Simulation summary

Task: estimate the r²SCAN+rVV10 result for the reaction SiH4(g) → SiH3* + H* (dissociative adsorption) at two neighbouring atoms of a step's edge (bare Si and bare Si) on otherwise H-covered Si(001)-(2×1) with SB steps (nonrebonded) (slab model with a 4.73 nm² lateral cell).
Answer: Si-Si distance at the transition state (a bond that the reaction forms) 3.22 Å, H-Si distance at the transition state (a bond that the reaction forms) 1.72 Å, Si-H distance at the transition state (a bond that the reaction breaks) 1.64 Å and lower bound on the transition state's imaginary frequency 76 cm-1

Q: What does r²SCAN+rVV10 give for the reaction SiH2Cl2(g) → SiH2Cl* + Cl* (dissociative adsorption) at the two atoms of one dimer (bare Si and bare Si) on otherwise H-terminated Si₀.₅Ge₀.₅(001)-(2×1), coherently strained to Si (−2.0% strain) (slab model with a 2.36 nm² lateral cell) (remark: one random arrangement of the alloy)?
A: The Si-Si distance at the transition state (a bond that the reaction forms) is 2.98 Å, the Cl-Si distance at the transition state (a bond that the reaction forms) is 2.38 Å, the Si-Cl distance at the transition state (a bond that the reaction breaks) is 2.18 Å and the lower bound on the transition state's imaginary frequency is 62 cm-1.